Computed values

PET-OMAD-S (machine-learned potential) run on BaSrPtZn (space group R3m), Mg substituting for Sr, 1 in 7 finished: ΔE_sub = 0.76 eV
r2SCAN run on FeIr2Pt (space group I-4m2), Mn substituting for Fe, 1 in 8 finished: electronic density of states near the Fermi level (within about 0.4 eV) = 0.768 states/eV per atom, spin polarization near the Fermi level = -2.69 %, total magnetization of the cell = 29.41 μ_B, maximum site-projected spin moment = 3.824 μ_B
HSE06 run on NbW2S3Te3 (space group Cm, no. 8), N_S defect (site 2 of 3), 1/9 substitution (remark: doubtful: it includes the strain energy of another functional's geometry) finished: ΔE_sub = 1.72 eV
r2SCAN run on AgSnGe2Te4 (space group P2/m, no. 10) finished: electronic density of states near the Fermi level (within about 0.4 eV) = 0.375 states/eV per atom